Simulation summary

crystal & symmetry & functional & result \\
\hline
KMg$_{4}$Al$_{9}$Si$_{9}$O$_{36}$ & P1, #1 & the study of doping limits (r²SCAN, against HSE06's band edges) & n-type dopability limit below the conduction-band minimum (CBM) 1.57 eV; p-type doping limit relative to the valence band maximum 2.33 eV \\
CuAu-ordered InAlAs2 & P-4m2 & the study of doping limits (r²SCAN+rVV10, against HSE06's band edges) & n-type dopability limit below the conduction-band minimum (CBM) -0.37 eV; p-type doping limit relative to the valence band maximum -0.40 eV; lower of the two doping limits, each measured into the gap from its band edge -0.40 eV \\
SrCaGe & Pnma & the study of doping limits (r²SCAN, against HSE06's band edges) & n-type dopability limit below the conduction-band minimum (CBM) -0.63 eV; p-type doping limit relative to the valence band maximum -0.44 eV; lower of the two doping limits, each measured into the gap from its band edge -0.63 eV \\
Pb$_{2}$TmSbO$_{6}$ & C2/c, #15 & the study of doping limits (r²SCAN, against HSE06's band edges) & n-type dopability limit below the conduction-band minimum (CBM) 1.22 eV; p-type doping limit relative to the valence band maximum 0.90 eV \\
Li2Ba4Cd3P6 & Cmcm & the study of doping limits (r²SCAN, against HSE06's band edges) & n-type dopability limit below the conduction-band minimum (CBM) 0.344 eV; p-type doping limit relative to the valence band maximum 0.03 eV \\
TiGeTe$_{4}$ & Cmc2$_{1}$, #36 & the study of doping limits (r²SCAN+rVV10, against HSE06's band edges) & n-type dopability limit below the conduction-band minimum (CBM) 0.07 eV; p-type doping limit relative to the valence band maximum -0.47 eV \\
Zn3Se2S & Cc & the study of doping limits (r²SCAN, against HSE06's band edges) & n-type dopability limit below the conduction-band minimum (CBM) -0.06 eV; p-type doping limit relative to the valence band maximum -0.42 eV \\
Ga$_{4}$SnSb$_{2}$Te & I$\bar{4}$2m, #121 & the study of doping limits (r²SCAN, against HSE06's band edges) & n-type dopability limit below the conduction-band minimum (CBM) 0.364 eV; p-type doping limit relative to the valence band maximum 0.10 eV \\
PbSb$_{4}$Te$_{7}$ & P$\bar{3}$m1, #164 & the study of doping limits (r²SCAN+rVV10, against HSE06's band edges) & n-type dopability limit below the conduction-band minimum (CBM) 0.38 eV; p-type doping limit relative to the valence band maximum -0.12 eV \\
Cu3In2GaSe6 & C2 & the study of doping limits (r²SCAN+rVV10, against HSE06's band edges) & n-type dopability limit below the conduction-band minimum (CBM) 0.10 eV; p-type doping limit relative to the valence band maximum -0.22 eV \\
aragonite-type lanthanum orthoborate & - & the study of doping limits (r²SCAN, against HSE06's band edges) & n-type dopability limit below the conduction-band minimum (CBM) 1.24 eV; p-type doping limit relative to the valence band maximum 0.99 eV \\
Cd3ZnTe4 & P-43m & the study of doping limits (r²SCAN+rVV10, against HSE06's band edges) & n-type dopability limit below the conduction-band minimum (CBM) -0.09 eV; p-type doping limit relative to the valence band maximum -0.34 eV \\
ordered AgGaTe$_{0.5}$Se$_{1.5}$ & C2, #5 & the study of doping limits (r²SCAN+rVV10, against HSE06's band edges) & n-type dopability limit below the conduction-band minimum (CBM) 0.45 eV; p-type doping limit relative to the valence band maximum -0.03 eV \\
ordered Mg$_{0.25}$Hg$_{0.25}$Cd$_{0.5}$S & I$\bar{4}$2m, #121 & the study of doping limits (r²SCAN+rVV10, against HSE06's band edges) & n-type dopability limit below the conduction-band minimum (CBM) -0.16 eV; p-type doping limit relative to the valence band maximum 0.31 eV; lower of the two doping limits, each measured into the gap from its band edge -0.16 eV \\
CdAs$_{2}$O$_{6}$ (cadmium metaarsenate) & P$\bar{3}$1m, #162 & the study of doping limits (r²SCAN, against HSE06's band edges) & n-type dopability limit below the conduction-band minimum (CBM) -0.40 eV; p-type doping limit relative to the valence band maximum 1.40 eV \\
Cd5Te4S & R3m & the study of doping limits (r²SCAN+rVV10, against HSE06's band edges) & n-type dopability limit below the conduction-band minimum (CBM) -0.58 eV; p-type doping limit relative to the valence band maximum -0.24 eV; max(n-type doping limit below CBM, p-type doping limit above VBM) -0.24 eV \\
ScSiTe$_{3}$ & P$\bar{3}$1m, #162 & the study of doping limits (r²SCAN+rVV10, against HSE06's band edges) & n-type dopability limit below the conduction-band minimum (CBM) -0.47 eV; p-type doping limit relative to the valence band maximum 0.03 eV \\
SiAs2Se4 & R-3m & the study of doping limits (r²SCAN+rVV10, against HSE06's band edges) & n-type dopability limit below the conduction-band minimum (CBM) 1.755 eV; p-type doping limit relative to the valence band maximum 1.56 eV \\
Na$_{2}$BeSiO$_{4}$ & P2$_{1}$/c, #14 & the study of doping limits (r²SCAN, against HSE06's band edges) & n-type dopability limit below the conduction-band minimum (CBM) 0.67 eV; p-type doping limit relative to the valence band maximum 0.73 eV \\
Mg3TeO6 & R-3 & the study of doping limits (r²SCAN, against HSE06's band edges) & n-type dopability limit below the conduction-band minimum (CBM) 0.549 eV; p-type doping limit relative to the valence band maximum 1.10 eV \\
AlSnO$_{3}$ & P$\bar{3}$1m, #162 & the study of doping limits (r²SCAN, against HSE06's band edges) & n-type dopability limit below the conduction-band minimum (CBM) 0.00 eV; p-type doping limit relative to the valence band maximum 1.76 eV \\
Mg2CdTeSe2 & Cmc21 & the study of doping limits (r²SCAN+rVV10, against HSE06's band edges) & n-type dopability limit below the conduction-band minimum (CBM) -0.08 eV; p-type doping limit relative to the valence band maximum 0.13 eV; max(n-type doping limit below CBM, p-type doping limit above VBM) 0.13 eV \\
Bi$_{2}$WO$_{6}$ (bismuth tungsten oxide) & Aea2, #41 & the study of doping limits (r²SCAN, against HSE06's band edges) & n-type dopability limit below the conduction-band minimum (CBM) -0.08 eV; p-type doping limit relative to the valence band maximum 1.33 eV \\
alpha-zinc diphosphide & P4$_{3}$2$_{1}$2, #96 & the study of doping limits (r²SCAN, against HSE06's band edges) & n-type dopability limit below the conduction-band minimum (CBM) -0.36 eV; p-type doping limit relative to the valence band maximum -0.32 eV; lower of the two doping limits, each measured into the gap from its band edge -0.36 eV \\
Nd$_{4}$PdO$_{7}$ & P$\bar{1}$, #2 & the study of doping limits (r²SCAN, against HSE06's band edges) & n-type dopability limit below the conduction-band minimum (CBM) 0.50 eV; p-type doping limit relative to the valence band maximum 0.79 eV \\
LiZn$_{2}$AlSe$_{4}$ & I$\bar{4}$2m, #121 & the study of doping limits (r²SCAN, against HSE06's band edges) & n-type dopability limit below the conduction-band minimum (CBM) 0.53 eV; p-type doping limit relative to the valence band maximum 0.73 eV \\
ordered In$_{0.25}$Al$_{0.75}$Sb & P$\bar{4}$3m, #215 & the study of doping limits (r²SCAN, against HSE06's band edges) & n-type dopability limit below the conduction-band minimum (CBM) -0.12 eV; p-type doping limit relative to the valence band maximum -0.46 eV \\
Cu$_{2}$InBS$_{4}$ & I$\bar{4}$, #82 & the study of doping limits (r²SCAN, against HSE06's band edges) & n-type dopability limit below the conduction-band minimum (CBM) 1.19 eV; p-type doping limit relative to the valence band maximum -0.11 eV; lower of the two doping limits, each measured into the gap from its band edge -0.11 eV \\
CuAl$_{5}$S$_{8}$ & F$\bar{4}$3m, #216 & the study of doping limits (r²SCAN, against HSE06's band edges) & n-type dopability limit below the conduction-band minimum (CBM) 0.51 eV; p-type doping limit relative to the valence band maximum 0.39 eV; max(n-type doping limit below CBM, p-type doping limit above VBM) 0.51 eV \\
CdTi$_{2}$O$_{5}$ & Cmcm, #63 & the study of doping limits (r²SCAN, against HSE06's band edges) & n-type dopability limit below the conduction-band minimum (CBM) 0.64 eV; p-type doping limit relative to the valence band maximum 2.32 eV \\
Pb4TeCl6 & Imm2 & the study of doping limits (r²SCAN+rVV10, against HSE06's band edges) & n-type dopability limit below the conduction-band minimum (CBM) 0.58 eV; p-type doping limit relative to the valence band maximum 1.15 eV \\
Ag$_{2}$SiSe$_{2}$S & Cmc2$_{1}$, #36 & the study of doping limits (r²SCAN, against HSE06's band edges) & n-type dopability limit below the conduction-band minimum (CBM) 0.78 eV \\